{"formula": "Pd2Ni6Ge7Si", "sg": "Pm, monoclinic", "xc": "rSCAN", "remark": "doubtful: it includes the strain energy of another functional's geometry", "formation energy [eV per atom]": -0.3}
{"formula": "Pb2AsTaO6", "sg": "Pmm2, orthorhombic", "xc": "WC", "remark": "doubtful: it includes the strain energy of another functional's geometry", "formation energy [eV per atom]": -1.7}